Calculated properties

Q: What does r2SCAN give for H diffusing interstitially in CuAl2 (space group I4/mcm, #140) (at the highest saddle for diffusion in three dimensions, H next to 4 Al and 1 Cu)?
A: The shortest H-Al distance is 1.81 Å, the shortest H-Cu distance is 1.94 Å, the distance of H from the nearest ideal Al site is 1.63 Å and the length of H's hop is 1.88 Å.

Task: estimate the one-shot HSE06 on r²SCAN+rVV10 orbitals and geometries result for an isolated slab of 8 cation layers cleaved from bulk Fm-3m fluorite CeO2 parallel to (110) (with 2 × (O replaced by NH) on each face per 42 Å² cell) (remark: not checked against measurements).
Answer: surface energy (mean of both faces, relative to the crystal and free NH3 and H2O at 0 K) 2.13 J/m2, energy relative to the bulk cubic (fluorite, Fm-3m) phase and free NH3 and H2O at 0 K 692.2 meV per cation and energy change from the bare film (per O replaced by NH, taking up NH3 and giving off H2O, negative if favorable) 1.258 eV